{"compound": "a free-standing (01-11) film of 6 cation layers cut from hexagonal (P-3m1) La2O3", "system": "indexed on a 3.9 × 3.9 × 6.1 Å cell, 2×1 cell, with 8 H2O taken up on each face per 55 Å² cell", "method": "r2SCAN+rVV10", "remark": "not checked against measurements", "average bond length in cation layer 1 from the surface (averaged over both surfaces) [Å]": 2.502, "average bond length in cation layer 2 from the surface (averaged over both surfaces) [Å]": 2.447, "average bond length in cation layer 3 from the surface (averaged over both surfaces) [Å]": 2.453}